First-principles data

gaseous AsHMe (name: hydrido(methyl)arsenic) was studied in binary-encounter-Bethe (BEB) theory on Hartree-Fock orbitals with an ωB97M-V threshold (remark: not checked against measurements), where its Maxwellian electron-impact ionization rate coefficient at T_e = 2 eV equals 3.9e-16 m³/s, its Maxwellian electron-impact ionization rate coefficient at T_e = 3 eV equals 2.6e-15 m³/s, its Maxwellian electron-impact ionization rate coefficient at T_e = 5 eV equals 1.4e-14 m³/s and its Maxwellian electron-impact ionization rate coefficient at T_e = 10 eV equals 6.3e-14 m³/s.
the gas-phase reaction CH2NCCH → CH2N + CHC was studied in r²SCAN-D4//PBE0-D3(BJ) (remark: not checked against measurements), where its 298 K enthalpy of reaction equals 437.9 kJ mol⁻¹.
The band of the antisymmetric Si-H stretch of SiH3 bonded to Ge (2 modes per cell) at the reacting site after the step Si2H6(g) → SiH3* + SiH3* (at two bonded surface atoms (bare Ge and bare Ge)) on otherwise hydrogen-terminated Si(110) surface (1.3 nm² supercell) was studied in r²SCAN+rVV10 (remark: the product may have lower forms), where its average length of the stretching bonds equals 1.486 angstrom and its Cartesian IFC between the bonded atoms in the bond direction equals 16.5 eV/Å².
the gas-phase dissociative electron attachment e⁻ + SnH3Et → SnH2Et⁻ + H was studied in PBE0-D3(BJ)//ωB97X-D3(BJ) (remark: not checked against measurements), where its 0 K thermochemical threshold energy equals 1.41 eV.
Within r2SCAN meta-GGA, an Os-on-Si substitution in β-Si3N4 (P6_3/m) (net spin moment: 2 μB for charge +2, 1 μB for charge +1) (remark: the spin is unsure; one charge would lose its carrier to a band; such values missed their lab check) is found to have a ħω_eff, charge state q = +2, along the +2/+1 configuration coordinate of 61 meV, a relaxation energy in charge state +1, from the equilibrium geometry of charge state +2 of 0.50 eV, a Huang–Rhys S of the final charge state +1 after a vertical transition at the geometry of charge state +2 of 6.0, a ħω_eff, charge state q = +1, along the +2/+1 configuration coordinate of 65 meV and a PL band width W(0 K) for electron capture by the +2 state of 0.51 eV.
Within dielectric-dependent range-separated hybrid r²SCAN, a vacancy of Sn beside a vacancy of S in free-standing monolayer 1T-SnS2 (remark: an unsure charge correction; such values missed their lab check) is found to have a transition level ε(2-/0) measured from the VBM of 2.92 eV, a transition level ε(2-/0) measured down from the CBM of 0.66 eV and a (0/-2) transition level referenced to vacuum of -5.10 eV.
Within HSE06-D3(BJ)//r²SCAN+rVV10, the reaction O-H* + MoO2Br2 → O-MoO2Br* + HBr at a full inhibitor layer of aniline (bound by aniline + OH* → C6H6N* + H2O; 4.5 per nm²) on amorphous Al2O3 with 7.2 OH per nm² (1.11 nm² cell) (remark: not checked against measurements; one patch of a glass that a learned potential made; the slab has a lower form; the top may be a constrained point on the way into the layer) is found to have a TS energy relative to separated reactants of 1.01 eV and a transition-state destabilization by the inhibitor (positive if raised), inhibited minus uninhibited surface at their respective best sites of 2.17 eV.
Within B2GP-PLYP-D3(BJ)//ωB97X-D3(BJ), the gas-phase dissociative electron attachment e⁻ + ZnH(OtBu) → ZnH + OtBu⁻ (remark: not checked against measurements) is found to have a 0 K thermochemical threshold energy of 2.08 eV.
Within HSE06 ΔSCF on HSE06+D3(BJ) geometries, an Al atom (bonded to 4 O at 1.75 to 1.88 Å and 1 Sn at 2.97 Å; 0.8 Å into the amorphous Al2O3 from the interface) in a stack of a-Al2O3-coated SnO(001) (remark: atoms' shifts narrowly missed their lab check; one small model of the interface; the frozen core made Al's shifts 12% off in test molecules) is found to have a core-level shift (CLS) of Al 2p from its mean binding energy at interior sites of the amorphous Al2O3 of -0.84 eV.
A Sb-on-Ga substitution in beta-Ga2O3 (C2/m) (Ga(oct) site, charge state 0, [defect] = 1 × 10²⁰ cm⁻³, directional average) was studied in HSE06 (partly with r²SCAN force constants) + T-matrix and Boltzmann transport (remark: the same calculation in r2SCAN missed its lab check), where its lattice contribution to thermal conductivity at room temperature including boundary scattering with L_b = 20 nm equals 4.85 W m⁻¹ K⁻¹, its lattice contribution to thermal conductivity at room temperature including boundary scattering with L_b = 100 nm equals 7.18 W m⁻¹ K⁻¹ and its lattice contribution to thermal conductivity at room temperature including boundary scattering with L_b = 1000 nm equals 10.3 W m⁻¹ K⁻¹.
Within r²SCAN-D4//PBE0-D3(BJ), the gas-phase reaction Ag(hfac)(PEt3) → Ag(hfac) + PEt3 (hfac: hexafluoroacetylacetonato) (remark: not checked against measurements) is found to have a bond strength as the dissociation enthalpy at T = 298 K of 201.9 kJ mol⁻¹.
Within optB86b-vdW on r²SCAN geometries, Al on Nb's site in Nb4N3 (I4/mmm) (the lowest of the inequivalent sites, rich limits set by the pure elements or spontaneous vacancies, ignoring other compounds) (remark: not checked against measurements) is found to have a solution energy of Al under Nb-rich conditions, relative to bulk Al of 0.85 eV and a solution energy of Al under N-rich conditions, relative to bulk Al of -1.16 eV.